a-Ga-Zn-O (cation ratio Ga:Zn = 1:5), Zn atom (bonded to 4 O; to 3 O without the defect; 3.78 Å from the defect) at an O vacancy with one H 2.5 Å away (charge -1; as H on metal; the missing O was bonded to 1 Ga and 3 Zn; the metals nearest to the vacant site are Ga at 1.6 Å, Zn at 1.6 Å, Zn at 1.7 Å, Zn at 2.5 Å and Ga at 3.2 Å)
functional: LAK on r2SCAN geometries
remark: such values missed their lab check; a learned potential made the glass; metals trap two of the electrons, and in HSE06 such forms are almost never as stable as charge +1
electric quadrupole interaction constant C_Q(⁶⁷Zn): 42.2 MHz

amorphous 5:1:3 indium-gallium-zinc oxide, Zn atom (bonded to 4 O; 2.42 Å from the defect) at interstitial H (charge -1; as a hydroxyl; nearest metals Ga at 2.3 Å, Zn at 2.4 Å, In at 2.7 Å, Zn at 2.8 Å and In at 2.9 Å)
functional: LAK on r2SCAN geometries
remark: such values missed their lab check; a learned potential made the glass; it may ionize in a larger cell; metals trap two of the electrons, and in HSE06 such forms are almost never as stable as charge +1; includes a lasting rearrangement of the glass
electric quadrupole interaction constant C_Q(⁶⁷Zn): 24.4 MHz

amorphous In-Ga-Zn oxide (In:Ga:Zn = 2:1:1), Zn atom (bonded to 3 O; to 4 O without the defect; 2.38 Å from the defect) at an O vacancy (charge 0; the missing O was bonded to 1 In, 2 Ga and 1 Zn; nearest metals Ga at 1.6 Å, Ga at 1.6 Å, In at 2.2 Å, Zn at 2.4 Å and In at 3.7 Å)
functional: HSE06 on r2SCAN geometries
remark: such values missed their lab check; a learned potential made the glass
electric quadrupole interaction constant C_Q(⁶⁷Zn): 52.3 MHz

amorphous 3:2:1 indium-gallium-zinc oxide, Zn atom (bonded to 4 O; 3.69 Å from the defect) at an O vacancy (charge +2; the missing O was bonded to 1 In and 2 Ga; nearest metals Ga at 1.9 Å, Ga at 2.1 Å, In at 2.1 Å, In at 3.3 Å and Ga at 3.5 Å)
functional: LAK on r2SCAN geometries
remark: such values missed their lab check; a learned potential made the glass; includes a lasting rearrangement of the glass
electric quadrupole interaction constant C_Q(⁶⁷Zn): 28.9 MHz

a-Ga-Zn-O (cation ratio Ga:Zn = 5:1), Zn atom (bonded to 4 O; 3.54 Å from the defect) at an O vacancy with one H 2.1 Å away (charge -1; as H on metal; the missing O was bonded to 3 Ga; the metals nearest to the vacant site are Ga at 1.5 Å, Ga at 1.7 Å, Ga at 2.5 Å, Ga at 3.5 Å and Zn at 3.5 Å)
functional: r2SCAN
remark: such values missed their lab check; a learned potential made the glass; metals trap two of the electrons; the sign means little, as η is near 1
electric quadrupole interaction constant C_Q(⁶⁷Zn): -20.4 MHz
η_Q: 0.94

a-In-Zn-O (cation ratio In:Zn = 1:5), Zn atom (bonded to 4 O; 3.18 Å from the defect) at interstitial H (charge +1; as a hydroxyl; nearest metals Zn at 2.3 Å, Zn at 2.4 Å, Zn at 2.6 Å, Zn at 2.7 Å and Zn at 2.8 Å)
functional: LAK on r2SCAN geometries
remark: such values missed their lab check; a learned potential made the glass; includes a lasting rearrangement of the glass; the sign means little, as η is near 1
electric quadrupole interaction constant C_Q(⁶⁷Zn): 15.5 MHz

amorphous 1:2:1 indium-gallium-zinc oxide, Zn atom (bonded to 4 O; 2.97 Å from the defect) at an O vacancy holding one H (charge -1; as H on metal; the missing O was bonded to 1 In and 2 Ga; nearest metals Ga at 1.9 Å, Ga at 1.9 Å, Zn at 3.0 Å, Ga at 3.1 Å and Ga at 3.2 Å)
functional: HSE06 on r2SCAN geometries
remark: such values missed their lab check; a learned potential made the glass; it may ionize in a larger cell; metals trap two of the electrons, and in HSE06 such forms are almost never as stable as charge +1; includes a lasting rearrangement of the glass
electric quadrupole interaction constant C_Q(⁶⁷Zn): -28.9 MHz

a-In-Zn-O (cation ratio In:Zn = 1:2), Zn atom (bonded to 4 O at 1.92 to 2.07 Å) (the lower in coupling of 2 such), melt-quench model no. 4, without defects
functional: r2SCAN
remark: such values missed their lab check; a learned potential made the glass
electric quadrupole interaction constant C_Q(⁶⁷Zn): -22.2 MHz
η_Q: 0.50

amorphous 1:3:6 indium-gallium-zinc oxide, Zn atom (bonded to 4 O; 2.43 Å from the defect) at an O vacancy (charge +2; the missing O was bonded to 1 Ga and 2 Zn; nearest metals Zn at 2.3 Å, Zn at 2.4 Å, Zn at 2.9 Å, Ga at 3.0 Å and Ga at 3.1 Å)
functional: LAK on r2SCAN geometries
remark: such values missed their lab check; a learned potential made the glass; includes a lasting rearrangement of the glass
electric quadrupole interaction constant C_Q(⁶⁷Zn): 38.1 MHz

InGaZnO₄ quenched into the amorphous state at 3 K ps⁻¹, Zn atom (bonded to 5 O; to 4 O without the defect; 3.99 Å from the defect) at interstitial H (charge +1; as a hydroxyl; nearest metals Ga at 2.3 Å, Ga at 2.6 Å, In at 2.8 Å, Zn at 2.9 Å and In at 3.0 Å)
functional: r2SCAN
remark: such values missed their lab check; a learned potential made the glass; includes a lasting rearrangement of the glass
electric quadrupole interaction constant C_Q(⁶⁷Zn): -16.4 MHz
η_Q: 0.52

a-Ga-Zn-O (cation ratio Ga:Zn = 1:1), Zn atom (bonded to 4 O at 1.92 to 2.13 Å), melt-quench model no. 6, without defects
functional: HSE06 on r2SCAN geometries
remark: such values missed their lab check; a learned potential made the glass
electric quadrupole interaction constant C_Q(⁶⁷Zn): 32.2 MHz

amorphous 1:1:4 indium-gallium-zinc oxide, Zn atom (with a share of the trapped electrons; neighbours O at 1.99, 1.99 and 2.10 Å; nearest metal In at 2.63 Å; 2.35 Å from the defect) at interstitial H (charge -1; as a hydroxyl; nearest metals Zn at 2.3 Å, Zn at 2.7 Å, Zn at 2.7 Å, Ga at 2.8 Å and In at 2.8 Å)
functional: LAK on r2SCAN geometries
remark: such values missed their lab check; a learned potential made the glass; metals trap two of the electrons, and in HSE06 such forms are almost never as stable as charge +1; includes a lasting rearrangement of the glass
electric quadrupole interaction constant C_Q(⁶⁷Zn): 19.1 MHz
η_Q: 0.42

a-In-Zn-O (cation ratio In:Zn = 1:3), Zn atom (bonded to 4 O; 3.63 Å from the defect) at an O vacancy holding one H (charge -1; as H on metal; the missing O was bonded to 2 In and 2 Zn; nearest metals Zn at 2.1 Å, In at 2.2 Å, In at 2.3 Å, Zn at 2.8 Å and Zn at 3.0 Å)
functional: HSE06 on r2SCAN geometries
remark: such values missed their lab check; a learned potential made the glass; it may ionize in a larger cell; metals trap two of the electrons, and in HSE06 such forms are almost never as stable as charge +1
electric quadrupole interaction constant C_Q(⁶⁷Zn): 22.7 MHz

amorphous Ga-Zn oxide (Ga:Zn = 2:1), Zn atom (bonded to 4 O; 3.72 Å from the defect) at an O vacancy with one H 3.0 Å away (charge -1; as H on metal; the missing O was bonded to 2 Ga and 2 Zn; the metals nearest to the vacant site are Ga at 1.1 Å, Ga at 1.7 Å, Zn at 2.5 Å, Ga at 3.2 Å and Zn at 3.4 Å)
functional: r2SCAN
remark: such values missed their lab check; a learned potential made the glass; metals trap two of the electrons; includes a lasting rearrangement of the glass
electric quadrupole interaction constant C_Q(⁶⁷Zn): -24.1 MHz
η_Q: 0.63

a-Ga-Zn-O (cation ratio Ga:Zn = 1:2), Zn atom (bonded to 4 O; 3.87 Å from the defect) at interstitial H (charge +1; as a hydroxyl; nearest metals Zn at 2.4 Å, Zn at 2.5 Å, Ga at 2.6 Å, Zn at 2.7 Å and Ga at 3.4 Å)
functional: r2SCAN
remark: such values missed their lab check; a learned potential made the glass; includes a lasting rearrangement of the glass
electric quadrupole interaction constant C_Q(⁶⁷Zn): 31.8 MHz
η_Q: 0.80

amorphous In-Ga-Zn oxide (In:Ga:Zn = 2:3:1), Zn atom (bonded to 4 O; 3.20 Å from the defect) at an O vacancy with one H 2.5 Å away (charge -1; as H on metal; the missing O was bonded to 2 Ga and 1 Zn; the metals nearest to the vacant site are Ga at 1.4 Å, Zn at 1.6 Å, Ga at 2.9 Å, Ga at 3.4 Å and Zn at 3.4 Å)
functional: r2SCAN
remark: such values missed their lab check; a learned potential made the glass; metals trap two of the electrons, and in HSE06 such forms are almost never as stable as charge +1
electric quadrupole interaction constant C_Q(⁶⁷Zn): -35.1 MHz
η_Q: 0.69

a-In-Zn-O (cation ratio In:Zn = 2:1), Zn atom (neighbours O at 1.88, 1.91, 2.03 and 2.17 Å; nearest metal In at 3.05 Å; 3.6 Å from the defect) at an O vacancy (charge +2; the missing O was bonded to 3 In; nearest metals In at 2.1 Å, In at 2.5 Å, In at 2.8 Å, Zn at 3.0 Å and Zn at 3.3 Å)
functional: r2SCAN
remark: such values missed their lab check; a learned potential made the glass; includes a lasting rearrangement of the glass; the sign means little, as η is near 1
electric quadrupole interaction constant C_Q(⁶⁷Zn): 27.0 MHz
η_Q: 0.91

amorphous 1:4:1 indium-gallium-zinc oxide, Zn atom (bonded to 4 O; 3.74 Å from the defect) at an O vacancy (charge 0; the missing O was bonded to 1 Ga and 2 Zn; nearest metals Zn at 1.5 Å, Ga at 1.7 Å, Zn at 1.9 Å, Ga at 3.2 Å and In at 3.6 Å)
functional: r2SCAN
remark: such values missed their lab check; a learned potential made the glass; includes a lasting rearrangement of the glass; the sign means little, as η is near 1
electric quadrupole interaction constant C_Q(⁶⁷Zn): -27.3 MHz
η_Q: 0.92

a-In-Zn-O (cation ratio In:Zn = 1:1), Zn atom (bonded to 4 O; 2.48 Å from the defect) at interstitial H (charge -1; as a hydroxyl; nearest metals Zn at 2.5 Å, Zn at 2.6 Å, Zn at 2.7 Å, In at 2.9 Å and Zn at 3.2 Å)
functional: r2SCAN
remark: such values missed their lab check; a learned potential made the glass; it may ionize in a larger cell; metals trap two of the electrons, and in HSE06 such forms are almost never as stable as charge +1
electric quadrupole interaction constant C_Q(⁶⁷Zn): -25.8 MHz
η_Q: 0.56

amorphous 3:1:2 indium-gallium-zinc oxide, Zn atom (bonded to 4 O; 3.38 Å from the defect) at an O vacancy holding two H (charge 0; as two H on metals; the missing O was bonded to 1 In and 2 Zn; nearest metals Zn at 2.0 Å, In at 2.0 Å, Zn at 2.3 Å, In at 3.2 Å and Ga at 3.5 Å)
functional: HSE06 on r2SCAN geometries
remark: such values missed their lab check; a learned potential made the glass
electric quadrupole interaction constant C_Q(⁶⁷Zn): -32.2 MHz

amorphous 1:1:2 indium-gallium-zinc oxide, Zn atom (neighbours O at 1.90, 1.99, 2.04 and 2.04 Å; nearest metal Ga at 2.62 Å; 2.44 Å from the defect) at interstitial H (charge +1; as a hydroxyl; nearest metals Zn at 2.4 Å, Zn at 2.6 Å, Zn at 2.8 Å, Ga at 2.9 Å and In at 3.0 Å)
functional: HSE06 on r2SCAN geometries
remark: such values missed their lab check; a learned potential made the glass; includes a lasting rearrangement of the glass
electric quadrupole interaction constant C_Q(⁶⁷Zn): -21.3 MHz
η_Q: 0.72

amorphous 2:1:3 indium-gallium-zinc oxide, Zn atom (bonded to 4 O; 3.25 Å from the defect) at interstitial H (charge -1; as a hydroxyl; nearest metals Zn at 2.4 Å, Ga at 2.4 Å, Zn at 2.4 Å, Zn at 2.7 Å and Ga at 3.1 Å)
functional: HSE06 on r2SCAN geometries
remark: such values missed their lab check; a learned potential made the glass; it may ionize in a larger cell; metals trap two of the electrons, and in HSE06 such forms are almost never as stable as charge +1
electric quadrupole interaction constant C_Q(⁶⁷Zn): 25.3 MHz

amorphous 3:1:1 indium-gallium-zinc oxide, Zn atom (bonded to 4 O; 2.61 Å from the defect) at interstitial H (charge +1; as a hydroxyl; nearest metals In at 2.5 Å, Ga at 2.6 Å, Zn at 2.6 Å, In at 2.6 Å and In at 2.7 Å)
functional: r2SCAN
remark: such values missed their lab check; a learned potential made the glass
electric quadrupole interaction constant C_Q(⁶⁷Zn): 25.6 MHz
η_Q: 0.45